compound	space group	system	theory	remark	result
CO on unpassivated, bare Ag(111)	-	coverage 0.87 × 10¹⁴ cm⁻², molecular state	RPBE	-	shortest bond from adsorbate C to surface Ag 2.20 Å
bare monoclinic HfO2(-111)	-	reaction SiH2(NEt2)2 → SiH2(NEt2)* + NEt2* (dissociative adsorption), 1.31 nm² surface cell	HSE06-D3(BJ)//r²SCAN+rVV10	r2SCAN+rVV10 missed its lab check on barriers; a higher saddle may lie on the way	energy barrier measured from the adsorbed state 0.13 eV; transition-state energy relative to the separated reactants -2.00 eV; barrier for the reverse reaction 0.03 eV; overall reaction barrier, maximum energy rise from any state to a subsequent state 0.13 eV
ZnEt2 adsorbed on graphite(0001)	-	coverage 0.77 per nm², intact	rev-vdW-DF2//r²SCAN+rVV10	not checked against measurements	adsorption energy (negative if bound) -0.51 eV
m-zirconia	-	O-site Te, charge +1, spin 1/2, on the O site with 3 Zr at a mean 2.09 Å, about C1 symmetry, nucleus: O with 3 Zr at 2.11 to 2.37 Å and 1 Te at 2.40 Å, 2.4 Å from the atom with the most spin	hybrid DFT (HSE06)	this charge is never the stable one	a_iso(¹⁷O) -59.3 MHz; ¹⁷O dipolar hyperfine coupling T (A∥ = a_iso + 2T) -25.5 MHz; ¹⁷O quadrupole coupling constant 1.96 MHz; quadrupole asymmetry parameter 0.60; Voronoi spin population of the atom 0.157 electrons; local s-channel spin population (PAW-sphere projection) 0.008 electrons
tin at the coincidence-lattice interface between the (111) face of Cu and the (110) face of Mo	-	1 solute per 1.11 nm², 10:8 surface unit cell match, twist angle 5.3°, Mo strain 0.3% and -1.7%	RPBE	the same calculation in r2SCAN missed its lab check; an idealized interface, with no sites tried inside the Mo; the conductor would break within itself first	ΔW_sep per solute atom (Rice-Wang), solute on the Cu fracture surface, negative for embrittlement -0.73 eV
germanium-I	-	substitutional As atom complexed with the H interstitial, at the measured lattice, charge 0, C3v symmetry, local vibrational mode: the 2nd highest of 2, a bend or wag of H across its bond to Ge, 2-fold degenerate	DFT (r2SCAN)	the cell may be too small	ν_harm 762 cm-1; harmonic frequency calculated in the 64-atom host supercell with one k-point 733 cm-1; harmonic wavenumber with deuterium substituted for the hydrogen atom of the defect 540 cm-1
wurtzite GaN	P63mc	interstitial Au, charge 0, spin 1/2, about C1 symmetry, nucleus: N with 4 Ga at 1.93 to 1.98 Å, 3.08 Å from the atom with the most spin	DD-PBE0 on HSE06 geometries	-	¹⁴N Fermi contact hyperfine constant 26.2 MHz; ¹⁴N anisotropic hyperfine constant b (A∥ = a + 2b) 2.41 MHz; Voronoi spin population of the atom 0.056 electrons
Ti5Si3 (pentatitanium trisilicide)	P6_3/mcm, No. 193	Ti-site Os, lowest-energy inequivalent site, rich limits bounded by the elemental phases or spontaneous vacancy formation, competing compounds not considered	DFT (r2SCAN)	not checked against measurements	defect formation energy of dissolved Os, Ti-rich chemical potentials, bulk Os reference 0.16 eV; defect formation energy of dissolved Os, Si-rich chemical potentials, bulk Os reference -1.14 eV